Cu7Zn2, (10-10) film, about 12 Å thick, with Ag for the outermost Cu
functional: OFR2
density of states within about 0.2 eV of the Fermi energy: 0.355 states/eV per atom